First-principles data

InGaPAs (P3m1) by PBEsol → lowest Γ-point phonon frequency excluding acoustic modes (imaginary reported as negative) 52.08 cm-1
GeSi₃ (P3m1), (0001) biaxial strain, ε∥ = +2.4%, ε⊥ = 0 by PET-OMat-S (machine-learned potential) → strain energy 14.60 meV per atom, direction-averaged in-plane stress σip (positive for tension) 4.453 GPa
PtRu (P4/mmm) by MACE-MPA-0 (machine-learned potential) (remark: without LO-TO splitting) → highest-frequency Γ mode without LO–TO splitting 158 cm-1
tetragonal ZrO₂, biaxial ε∥ = -1.2%, (110) plane by PBE → cell parameter a 3.610 Å, cell parameter along the c axis 5.217 Å, volumetric mass density 6.020 g/cm³, avg. NN distance rNN 2.080 Å, shortest O nearest-neighbour distance 2.080 Å, maximum first-shell bond length around oxygen 2.080 Å; vs measured: unstrained ZrO2 (tetragonal, P42/nmc): a = 5.11 Å (face-centred fluorite-type cell), density = 6.1 g/cm³
TiNi2In (Fm-3m) by LAK → density of electronic states g(E) within roughly 0.2 eV on either side of the Fermi level 0.815 states/eV per atom, mean Fermi velocity ⟨vF⟩ 3.051 10⁵ m/s
WMoSeTe2S (P3m1) by LDA → directional harmonic mean hole mass ⟨1/mh*⟩⁻¹ 1.112 mₑ
Ga₃Sc₂Y₃N₈ (Cm), constrained to the Y₃Sc₂In₃N₈ lattice by HSEsol → calculated band-gap energy 2.27 eV
BN, 2D sheet, uniaxial strain of -1.2% parallel to the shortest primitive vector by HSEsol → conduction band minimum below the vacuum level 0.92 eV
TiWN₂ (P3̄m1) by LDA → density of electronic states g(E) within roughly 0.2 eV on either side of the Fermi level 0.218 states/eV per atom, mean Fermi velocity ⟨vF⟩ 4.032 10⁵ m/s
RuNi3 (Pmmn), +2.25% shear strain between [001] and [100] by PBEsol → avg. NN distance rNN 2.471 Å, shortest Ru nearest-neighbour distance 2.479 Å, maximum first-shell bond length around ruthenium 2.527 Å
SnCdO₂ (P4/nmm) by LDA → calculated band-gap energy 0.00 eV
Co₇W (Pmm2), constrained to the FeCo₇ lattice by LDA → density of electronic states g(E) within roughly 0.2 eV on either side of the Fermi level 1.109 states/eV per atom, spin polarization near the Fermi level -19.36 %, largest single-site spin moment (m_max) 1.543 μ_B
Ge2BiSbTe5 (R3m) by rev-vdW-DF2 → enthalpy of formation -0.12 eV per atom
MoWCr₂N₄ (Cm), biaxial ε∥ = +1.2%, (100) plane by PET-OMat-S (machine-learned potential) (remark: doubtful: the cells may differ in a second way, such as a distortion that only some of them made, so their differences needn't come from the stated change) → strain energy 5.754 meV per atom, direction-averaged in-plane stress σip (positive for tension) 5.507 GPa
NiCd₃Rb₂F₁₀ (P1̄) by r²SCAN → largest single-site spin moment (m_max) 1.760 μ_B
cadmoselite (CdSe) by r²SCAN → bulk modulus B0 51 GPa; vs measured: bulk modulus = 53.7 GPa (wurtzite)